Simulation summary

Q: What does DFT (PBEsol) give for La12Sn3Al in P4/mmm?
A: The enthalpy of formation is -0.45 eV per atom.

Q: What does r2SCAN+D3(BJ) give for NbMoN2 in P-6m2?
A: The mean density of states in a window of roughly ±0.2 eV centred on EF is 0.446 states/eV per atom and the average Fermi velocity is 4.877 10⁵ m/s.

Q: What does HSE06 hybrid DFT give for ordered LuSe0.8S0.2 in I4/mmm (-3% (001) biaxial strain, out-of-plane dimension fixed)?
A: The calculated band-gap energy is 0.00 eV.

Q: What does MACE-MPA-0+D3(BJ) (machine-learned potential) give for LaSiTe3 in P-31m?
A: The lowest zone-center optical phonon frequency (negative if imaginary) is -29.15 cm^-1.

Q: What does r2SCAN meta-GGA give for AgCdSbS4 in I-4?
A: The elastic stiffness c13 is 25.05 GPa, the elastic stiffness c33 is 37.41 GPa, the elastic stiffness c44 is 16.14 GPa, the ν_VRH is 0.329, the longitudinal sound speed in the polycrystalline material is 3.058 km/s and the isotropic aggregate VS is 1.544 km/s.

Q: What does DFT (PBEsol) give for Mg2Zr2CoPdIn2 in P-4m2?
A: The mean density of states in a window of roughly ±0.2 eV centred on EF is 0.391 states/eV per atom.

Q: What does DFT (PBEsol) give for Zn2GaMg in Pmma (uniaxially strained by -1% along [001])?
A: The cell volume per atom is 16.2 Å³ per atom.

Q: What does DFT (PBEsol) give for Ta2WMoN4 in P3m1 (under an applied pressure of 4 GPa)?
A: The cell volume per atom is 10.2 Å³ per atom.

Task: estimate the r2SCAN+D3(BJ) result for krypton in P63/mmc (+2% strain along [1-100], no Poisson relaxation).
Answer: direction-averaged hole mass mh (harmonic mean) 2.329 m_e, E_strain 0.319 meV/atom and stress along the uniaxial loading direction (positive for tension) 0.105 GPa

Q: What does DFT-LDA give for Na2PdS2 in Cmc21 (remark: doubtful: it includes the strain energy of another functional's geometry)?
A: The enthalpy of formation is -0.94 eV per atom.

Q: What does r2SCAN meta-GGA give for Lu2Si2O7 in C2/m?
A: The average electron effective mass is 0.48 m_e.

Q: What does r2SCAN+D3(BJ) give for Hf2S2SeTe in Cm (at 1 GPa)?
A: The longest Te–X distance (X = first-shell neighbor) is 2.868 Å and the (V − V0)/V0 is -3.242 %.

Task: estimate the HSE06 hybrid DFT result for BaTaO3 in Pm-3m (constrained to the BaPuO3 lattice).
Answer: mean density of states in a window of roughly ±0.2 eV centred on EF 0.278 states/eV per atom

Q: What does r2SCAN meta-GGA give for FeNiF6 in R-3 (under an applied pressure of 8 GPa)?
A: The lattice parameter a is 4.633 Å, the lattice parameter c is 13.08 Å, the ρ is 4.681 g/cm^3, the ⟨dNN⟩ is 1.873 Å, the d_min(Ni–first shell) is 1.875 Å and the longest Ni–X distance (X = first-shell neighbor) is 1.875 Å.

Task: estimate the rev-vdW-DF2 result for MgLaCuAsP in Cm.
Answer: calculated lowest direct band-gap energy E_dir 1.136 eV

Q: What does PET-OMat-S+D3(BJ) (machine-learned potential) give for Ga5Al3TeSe7 in P3m1 ((0001)-plane biaxial strain: -1.5%)?
A: The cell volume per atom is 24.6 Å³ per atom.